formula, case, method, remark, result
Cl-terminated Si(001)-(2×1), "reaction Si2H6(g) + Cl* → SiH3* + SiH3Cl(g) (exchange with a surface group; the two bonds swap partners) at a surface Ge atom next to Si, slab model with a 2.36 nm² lateral cell", HSE06-D3(BJ)//r2SCAN+rVV10, not checked against measurements, activation energy from the adsorbed state 2.12 eV; apparent activation energy (TS relative to the separated reactants) 1.81 eV; reverse barrier from the adsorbed products 2.48 eV
α-cristobalite SiO2(101) surface with a single-silanol density of 4.9 nm⁻², "reaction O-AlMe2* + H → O-AlMe* + CH4 (ligand's removal by a hydrogen atom; following O-H* + AlMe3 → O-AlMe2* + CH4; the grafted Al is bonded to one O and one OH of the surface), slab model with a 1.63 nm² lateral cell", HSE06-D3(BJ)//r2SCAN+rVV10, not checked against measurements, "activation energy from the adsorbed state 0.75 eV; apparent activation energy (TS relative to the separated reactants) 0.72 eV; reverse barrier from the adsorbed products 1.83 eV; max(Ej − Ei) over all states i and later states j of the reaction path, including the desorbed state 0.75 eV"
SnF4 (001) surface, "ligand transfer F* + SiCl4 → Cl* + SiFCl3, which hands Cl to a top Sn atom (originally bonded to 6 F), periodic surface cell, 1.65 nm² in area", HSE06-D3(BJ)//r2SCAN+rVV10, r2SCAN+rVV10 missed its lab check on barriers, activation energy from the adsorbed state 1.09 eV; energy of the transition state relative to the isolated reactants 0.76 eV; reverse barrier from the adsorbed products 2.02 eV; largest cumulative energy rise from any state to a later one on the reaction and desorption pathway 1.09 eV
"H-terminated Si(100)-(2×1), one H per surface dimer atom", "reaction GeCl4 → GeCl3* + Cl*, 1.18 nm² of surface per supercell", rev-vdW-DF2//r2SCAN+rVV10, r2SCAN+rVV10 missed its lab check on barriers, activation barrier from the adsorbed state 2.03 eV; apparent barrier (transition state vs. separated reactants) 1.72 eV
native copper oxide modeled as Cu2O(100) with 5.6 bridging OH nm⁻², "reaction O-H* + AlMe2(OiPr) → O-AlMe(OiPr)* + CH4 (AlMe2(OiPr) = isopropoxodimethylaluminium), 1.43 nm² of surface per supercell", HSE06-D3(BJ)//r2SCAN+rVV10, r2SCAN+rVV10 missed its lab check on barriers; includes a rearrangement of the surface, activation barrier from the adsorbed state 0.66 eV
bare (100) face of TiN, "reaction SiMe2(tBu)(NMe2) → C8H20NSi* + H* (by C-H scission, with the H going to the surface's N; SiMe2(tBu)(NMe2) = (tert-butyl)(dimethylamino)dimethylsilane), 1.16 nm² of surface per supercell", rev-vdW-DF2//r2SCAN+rVV10, r2SCAN+rVV10 missed its lab check on barriers, activation barrier from the adsorbed state 1.14 eV; apparent barrier (transition state vs. separated reactants) 0.27 eV
bare Mo(110), "reaction Hacac → acac* + H* (by O-H scission; Hacac = acetylacetone (enol)), 1.12 nm² cell", r2SCAN+rVV10, this method missed its lab check on barriers, activation barrier from the adsorbed state 0.72 eV; apparent barrier (transition state vs. separated reactants) -2.21 eV
a-Si3N4 surface bearing 4.3 NH2 groups and 4.3 NH groups per nm², "reaction OctSH → C8H17S* + H* (by S-H scission, opening one of the surface's Si-N bonds; OctSH = 1-octanethiol), 2.33 nm² of surface per supercell", ωB97M-V//r2SCAN+rVV10, r2SCAN+rVV10 missed its lab check on barriers; its edge-sharing tetrahedra may be unusually reactive; one patch of a glass that a learned potential made; the slab has a lower form, activation barrier from the adsorbed state 1.14 eV; apparent barrier (transition state vs. separated reactants) 0.07 eV
"a-Si:H (10% H, H12Si108 cell)", "reaction Si-H + HF → Si-F + H2 of one molecule with one Si-H bond, at one 1.49 Å bond picked as typical, with the attacked Si bonded to 2 H and 2 Si, and the leaving H to 1 Si", r2SCAN+rVV10, "barely checked against measurements; a learned potential made the glass; probably about 0.2 eV too low, to judge by coupled cluster on molecules", ETS − E(lowest state of the molecule beside the bond) 0.98 eV
wurtzite CoO(0001) with 5.7 bridging OH per nm² (a model of cobalt's native oxide), "reaction O-H* + Ru(EtCp)2 → O-Ru(EtCp)* + EtCpH (Ru(EtCp)2 = bis(ethylcyclopentadienyl)ruthenium), 1.40 nm² cell", rev-vdW-DF2//r2SCAN+rVV10, r2SCAN+rVV10 missed its lab check on barriers; this method nearly closes the oxide's gap, activation barrier from the adsorbed state 1.83 eV; apparent barrier (transition state vs. separated reactants) 1.04 eV
"2×1-reconstructed Si(001), otherwise H-terminated", "reaction Ge2H6(g) → GeH3* + GeH3* (dissociative adsorption; GeH3 goes to the Si atom and GeH3 to the C atom) at the two atoms of one dimer (bare Si and bare C), slab model with a 2.36 nm² lateral cell", r2SCAN+rVV10, this method missed its lab check on barriers, "activation energy from the adsorbed state 0.57 eV; apparent activation energy (TS relative to the separated reactants) 0.18 eV; ΔE‡_overall, largest rise from any state to a subsequent one 0.57 eV"
"AlN(0001), with NH2 on three in four of the top Al atoms and NH3 on the rest", "reaction N-H* + Mo(NtBu)2(NMe2)2 → N-Mo(NtBu)2(NMe2)* + HNMe2 (Mo(NtBu)2(NMe2)2 = bis(tert-butylimido)bis(dimethylamido)molybdenum), 1.00 nm² cell", r2SCAN+rVV10, this method missed its lab check on barriers; a lower path may exist; crowded by its periodic images; the polar slab has an unscreened field, activation barrier from the adsorbed state 1.21 eV
bare amorphous InGaZnO4, "etch step *In + *OH + HBr(g) → *In-Br + H2O(g) (HBr turning OH into H2O, with its Br going to In; once the site has reacted with 1 HBr), 1.16 nm² cell", r2SCAN+rVV10, not checked against measurements; one patch of a glass that a learned potential made; the reference surface relaxed to a lower form, activation energy from the adsorbed state 0.40 eV; energy of the transition state relative to the isolated reactants -0.32 eV
clean Ge(001)-2x1, "reaction Ge2H6(g) → Ge2H5* + H* (dissociative adsorption) at the two atoms of one dimer (bare Ge and bare Ge), slab model with a 2.56 nm² lateral cell", r2SCAN+rVV10, this method missed its lab check on barriers, "activation energy from the adsorbed state 0.56 eV; apparent activation energy (TS relative to the separated reactants) -0.05 eV; barrier for the reverse reaction 1.94 eV; ΔE‡_overall, largest rise from any state to a subsequent one 0.56 eV"
bare Ru(0001), "reaction MoO2Cl2 → MoO2Cl2* (between the inhibitors) at a full inhibitor layer of butanethiol (bound by BuSH → C4H9S* + ½ H2; 5.7 per nm²), less one molecule per cell,, 1.57 nm² cell", optB88-vdW//r2SCAN+rVV10, "not checked against measurements; the adsorbed precursor is ionized, so this holds only at about one per cell; the top may be a constrained point on the way into the layer", activation barrier from the adsorbed state 0.50 eV
amorphous Si2N2O, "reaction Si-O + NH3 → Si-NH2 + H-O of one molecule with one Si-O bond, at the bond with the lowest transition state found", r2SCAN+rVV10, "barely checked against measurements; a learned potential made the glass; probably about 0.2 eV too low, to judge by coupled cluster on molecules; the attacked bond doesn't fully break", ETS − E(lowest state of the molecule beside the bond) 1.28 eV
a-HfO2 slab with 6.7 surface OH per nm², "reaction O-H* + GeH4 → O-GeH3* + H2, 1.19 nm² of surface per supercell", optB88-vdW//r2SCAN+rVV10, r2SCAN+rVV10 missed its lab check on barriers; one patch of a glass that a learned potential made, activation barrier from the adsorbed state 1.52 eV; apparent barrier (transition state vs. separated reactants) 1.08 eV
bare W(110), "reaction HfCp(OMe)3 → HfC8H12O3* + H* + H* (in which further bonds part too; HfCp(OMe)3 = (cyclopentadienyl)trimethoxohafnium), 1.13 nm² cell", r2SCAN+rVV10, this method missed its lab check on barriers, activation barrier from the adsorbed state 0.56 eV; apparent barrier (transition state vs. separated reactants) -3.29 eV
hydroxylated α-Al2O3(0001) surface (15.3 bridging OH nm⁻²), "reaction O-MoF5* + H2O → O-MoF4(OH)* + HF (co-reactant's ligand exchange; following O-H* + MoF6 → O-MoF5* + HF; the grafted Mo is bonded to one O of the surface), slab model with a 1.37 nm² lateral cell", r2SCAN+rVV10, this method missed its lab check on barriers; the saddle may be that of another motion, activation energy from the adsorbed state 0.63 eV; apparent activation energy (TS relative to the separated reactants) -0.08 eV; reverse barrier from the adsorbed products 0.58 eV
clean (110) facet of rutile-structured SnO2, "ligand transfer O* + Hhfac → O-H* + hfac*, which hands hfac to a top Sn atom (originally bonded to 5 O), periodic surface cell, 1.29 nm² in area", RPBE//r2SCAN+rVV10, not checked against measurements; a lower path may exist; sensitive to the slab's thickness, "activation energy from the adsorbed state 0.15 eV; energy of the transition state relative to the isolated reactants 0.55 eV; reverse activation barrier, Ea,rev 1.47 eV; max_(i<j) (Ej − Ei) along the reaction path 0.55 eV"
"hydroxylated m-ZrO2(-111), bridging OH coverage 4.5 nm⁻²", "reaction Ru(EtCp)2 → Ru(EtCp)* + EtCp* (Ru(EtCp)2 = bis(ethylcyclopentadienyl)ruthenium), 1.33 nm² of surface per supercell", optB88-vdW//r2SCAN+rVV10, r2SCAN+rVV10 missed its lab check on barriers; the saddle may be that of another motion, activation barrier from the adsorbed state 2.32 eV; apparent barrier (transition state vs. separated reactants) 1.18 eV
a-MoO3 with 4.1 OH/nm² (Mo native oxide model), "reaction [C2H3O2]* + Hf(NMe2)4 → NMe2* + [C2H3O2]Hf(NMe2)3* (Hf(NMe2)4 = tetrakis(dimethylamido)hafnium) at a full inhibitor layer of acetic acid (bound by AcOH + OH* → C2H3O2* + H2O; 4.1 per nm²), less one molecule per cell,, 1.46 nm² of surface per supercell", optB88-vdW//r2SCAN+rVV10, "not checked against measurements; from a constrained structure, not a true saddle; its electronic state is in doubt; one patch of a glass that a learned potential made; the reference layer relaxed to a lower form", activation barrier from the adsorbed state 0.29 eV
Ag(111) at a terrace loading of 0.9 Br/nm², "etch step *Ag + *Br → AgBr(g) (the Ag is an adatom, and takes Br from the terrace), periodic surface cell, 1.15 nm² in area", rev-vdW-DF2//r2SCAN+rVV10, not checked against measurements; the saddle may be that of another motion, barrier height 0.06 eV; reverse barrier from the adsorbed products 0.05 eV; largest cumulative energy rise from any state to a later one on the reaction and desorption pathway 2.06 eV
"a-SiOC (9 at.% C, H-free, Si42C10O64 supercell)", "reaction Si-O + HCl → Si-Cl + H-O of one molecule with one Si-O bond, bond with the minimum transition-state energy among those sampled", PBE0-D3(BJ) on r2SCAN+rVV10 geometries, "barely checked against measurements; the glass is a bond-switching model; probably about 0.2 eV too low, to judge by coupled cluster on molecules", ETS − E(lowest state of the molecule beside the bond) 0.67 eV